DFT results

## amorphous SiO2 with 4.1 F per nm², C atom (bonded to 2 H and 2 C; C-C 1.52 to 1.53 Å) of intact adsorbed BuPO3H2, coverage 0.69 per nm²
HSE06 ΔSCF on r2SCAN+rVV10 geometries results
remark: its lab check passed, but had no case like this; one small patch, and a learned potential made the glass; the surface is metastable, as it has a lower form
EB(C 1s) (adsorbate-free surface E_vac = 0, calibrated to one experimental line): 291.33 eV